DFT results

product-side complex on the gas-phase ligand-exchange pathway from MoF5 + AlH(CH3)2 to MoHF4 + Al(CH3)2F, spin-1/2 state
functional: ωB97X-V
d(Al–F) for the bond formed by the reaction: 1.82 Å
Mayer bond order (MBO) of the Al–F bond created during the reaction: 0.57

product-side complex on the gas-phase ligand-exchange pathway from Mo(CH3)2F4 + Al(CH3)3 to Mo(CH3)3F3 + Al(CH3)2F, spin multiplicity 1
functional: ωB97X-D3(BJ)
d(Al–F) for the bond formed by the reaction: 1.80 Å
Mayer bond order (MBO) of the Al–F bond created during the reaction: 0.58